Simulation summary

Q: What does AM05 give for PbCdSeTe (space group R3m)?
A: The E_f is -0.4 eV/atom.

Task: estimate the DFT (PBE) result for LuCo2SnGe (space group I4mm).
Answer: theoretical bandgap 0.0 eV

Q: What does DFT (PBE) give for RbCaBr₂I (space group Pmma) (+1.2% strain applied along the [001] axis) (remark: doubtful)?
A: The harmonic mean of the directional hole effective masses is 1.056 m_e.

Task: estimate the MACE-MPA-0 (machine-learned potential) result for hafnium molybdenum sulfide (HfMoS₃) (space group P2₁/m).
Answer: lowest ω_opt(Γ) (< 0 if imaginary) 79.19 cm-1